Simulation summary

1. ordered MoS₀.₂₅Se₁.₇₅ [Cm], 2D sheet, thickness of 2 layers: rev-vdW-DF2 (remark: doubtful) E_vac − E_VBM 5.19 eV
2. K₂PtS₂ [Immm], (010) facet, film 13.7 angstroms in thickness: PBE E_vac − E_VBM 3.96 eV